First-principles data

1. In-Zn-O in the amorphous phase (In:Zn at. ratio 1:1), O atom (neighbours Zn at 1.89 Å (which has 4 O), Zn at 1.98 Å (4 O), In at 2.04 Å (6 O), In at 2.15 Å (6 O)), quenched, defect-free, sample ID 4: r2SCAN (remark: not checked against measurements; a learned potential made the glass) initial-state contribution to the O 1s binding energy shift from the average over O atoms in the defect-free film 0.22 eV
2. COH_ads → CO_ads + H_ads on silicon-terminated TaSi2(10-12): harmonic transition-state theory on r2SCAN+rVV10//rev-vdW-DF2 (remark: the same calculation in rev-vdW-DF2 missed its lab check on barriers) lg(k_fwd/s⁻¹) at 200 °C 8.9, lg(k_fwd/s⁻¹) at 300 °C 9.6, lg(k_fwd/s⁻¹) at 400 °C 10.0, 300 °C reverse rate constant per site at unit coverages, log10(k/s⁻¹) 0.6
3. gas-phase dissociative ionization e⁻ + Cu(PMe3) → Cu + PMe3⁺ + 2 e⁻: CCSD(T)//ωB97X-D3(BJ) (remark: not checked against measurements) thermodynamic threshold energy at 0 K 8.79 eV
4. amorphous Al2SiO5 network, one N2 molecule, energetically preferred site in one glass model, centered 2.48 Å from the nearest atom of the unperturbed network, closest approach N–O at 2.48 Å: r2SCAN+rVV10 (remark: not checked against measurements; a learned potential made the glass) E_sol (vs. free gas, < 0 if bound) 0.76 eV, vibrational zero-point contribution to the solution energy E_sol 0.06 eV
5. 4H-silicon carbide, iron in an interstitial position, 4H polytype, charge 0, spin 1, about C3v symmetry, nucleus: C with 4 Si at 1.88 to 1.89 Å, 4.63 Å from the atom with the most spin, mean of 3 alike: PBEsol on HSE06 geometries isotropic ¹³C hyperfine coupling constant 4.63 MHz, ¹³C anisotropic hyperfine parameter b (A∥ = a + 2b) 0.99 MHz, Voronoi spin population of the atom 0.017 electrons
6. gaseous H2CN⁺, singlet, rearranged, cation of: methaniminyl radical: ωB97X-D3(BJ) zero-point energy 0.766 eV, lowest harmonic vibrational wavenumber 697 cm⁻¹, highest vibrational frequency in the harmonic approximation 3646 cm⁻¹
7. a bilayer of WSSe (S-W-Se from the bottom) on MoSe2 in AbA BaB stacking, sites lettered from the bottom, anions in capitals, strained to a common lattice: HSE06-D3(BJ) on r2SCAN+rVV10 geometries (remark: not checked against measurements) electrostatic potential difference (vacuum above minus vacuum below) 715.8 mV
8. 4-layer stack of H-MoTe2 in AbA BcB AbA BcB stacking, stacking order: bottom → top, anions: uppercase: HSE06 on r2SCAN+rVV10 geometries (remark: not checked against measurements) CBM weight on layer 1 from the bottom 15 %, CBM weight on layer 2 from the bottom 30 %, CBM weight on layer 3 from the bottom 41 %, CBM weight on layer 4 from the bottom 13 %